{"formula": "Ga2SeS2", "sg": "Cc", "case": "at 600 K", "xc": "r2SCAN meta-GGA", "frequency below which heat is carried (50%) [cm-1]": 39, "frequency below which heat is carried (90%) [cm-1]": 76}